Computed values

clean TiN(100), inhibitor layer of HCOOH (bound by HCOOH → CHO2* + ½ H2), 1.78 nm² periodic slab model | RPBE//r2SCAN+rVV10 (remark: r2SCAN+rVV10 missed its lab check on layers' densities and losses; its electronic state is in doubt) | reaction energy per additional molecule on increasing the coverage from 0 to 0.6 nm⁻²: -1.57 eV | reaction energy per additional molecule on increasing the coverage from 0.6 to 1.1 nm⁻²: -1.58 eV | reaction energy per additional molecule on increasing the coverage from 1.1 to 1.7 nm⁻²: -1.53 eV | reaction energy per additional molecule on increasing the coverage from 1.7 to 2.2 nm⁻²: -1.48 eV | reaction energy per additional molecule on increasing the coverage from 2.2 to 3.4 nm⁻²: -1.39 eV | reaction energy per additional molecule on increasing the coverage from 3.4 to 3.9 nm⁻²: -1.36 eV
bare m-WO3(001) surface, ordered monolayer of the carboxylic acid C12H24O2 (R-COOH → RCOO* + H*, R = undecyl, H* on a surface anion) | BEEF-vdW on rev-vdW-DF2 geometries (remark: not checked against measurements; a small difference, which magnifies errors; at one density or more, protons moved, so the layer isn't quite the equation's product) | reaction energy per additional molecule as coverage goes from 1.84 to 3.69 nm⁻² (negative if favourable): -1.6 eV
adsorbate-free Cu(100) surface, ordered monolayer of the carboxylic acid C13H26O2 (R-COOH → RCOO* + ½ H2, R = dodecyl) | r2SCAN+rVV10 on rev-vdW-DF2 geometries (remark: not checked against measurements; a small difference, which magnifies errors) | reaction energy per additional molecule as coverage goes from 3.94 to 4.51 nm⁻² (negative if favourable): -1.7 eV | reaction energy per additional molecule as coverage goes from 4.51 to 5.26 nm⁻² (negative if favourable): -2.3 eV
bare Mo(110), ordered monolayer of the phosphonic acid C11H25O4P (R-PO(OH)2 → RPO3H* + ½ H2, R = 11-hydroxyundecyl) | optB88-vdW on rev-vdW-DF2 geometries (remark: not checked against measurements; a small difference, which magnifies errors) | reaction energy per additional molecule as coverage goes from 3.58 to 4.09 nm⁻² (negative if favourable): -5.4 eV | reaction energy per additional molecule as coverage goes from 4.09 to 4.77 nm⁻² (negative if favourable): -5.0 eV
adsorbate-free W(110) surface, ordered monolayer of the phosphonic acid C12H11O3P (R-PO(OH)2 → RPO3H* + ½ H2, R = biphenyl-4-yl) | optB88-vdW on rev-vdW-DF2 geometries (remark: not checked against measurements; a small difference, which magnifies errors) | reaction energy per additional molecule as coverage goes from 3.54 to 4.04 nm⁻² (negative if favourable): -3.5 eV | reaction energy per additional molecule as coverage goes from 4.04 to 4.72 nm⁻² (negative if favourable): -5.6 eV
Ru(0001) (clean surface), inhibitor layer of (dimethylamino)trimethylsilane (bound by SiMe3(NMe2) → SiC5H14N* + ½ H2), 1.57 nm² periodic slab model | r2SCAN+rVV10 (remark: this method missed its lab check on layers' densities and losses) | reaction energy per additional molecule on increasing the coverage from 0 to 0.6 nm⁻²: -1.65 eV | reaction energy per additional molecule on increasing the coverage from 0.6 to 1.3 nm⁻²: -1.39 eV | reaction energy per additional molecule on increasing the coverage from 1.3 to 1.9 nm⁻²: -1.24 eV | reaction energy per additional molecule on increasing the coverage from 1.9 to 2.5 nm⁻²: -0.09 eV
clean Cu2O(111) surface, ordered monolayer of the thiol C2H6S (R-SH → RS* + H*, R = ethyl, H* on a surface anion) | r2SCAN+rVV10 on rev-vdW-DF2 geometries (remark: not checked against measurements; a non-stoichiometric surface may be more stable; a small difference, which magnifies errors; at one density or more, the molecules pull a cation off the surface, and may etch it; at one density or more, includes a rearrangement of the surface) | reaction energy per additional molecule as coverage goes from 3.23 to 4.84 nm⁻² (negative if favourable): -1.8 eV
Pt(111) (clean surface), inhibitor layer of pyridine (bound by pyridine → C5H4N* + ½ H2), 1.67 nm² periodic slab model | rev-vdW-DF2//r2SCAN+rVV10 (remark: r2SCAN+rVV10 missed its lab check on layers' densities and losses) | reaction energy per additional molecule on increasing the coverage from 0 to 0.6 nm⁻²: -1.40 eV | reaction energy per additional molecule on increasing the coverage from 0.6 to 1.2 nm⁻²: -1.26 eV | reaction energy per additional molecule on increasing the coverage from 1.2 to 1.8 nm⁻²: -1.19 eV | reaction energy per additional molecule on increasing the coverage from 1.8 to 2.4 nm⁻²: -1.06 eV | reaction energy per additional molecule on increasing the coverage from 2.4 to 3 nm⁻²: -0.98 eV | reaction energy per additional molecule on increasing the coverage from 3 to 3.6 nm⁻²: -0.79 eV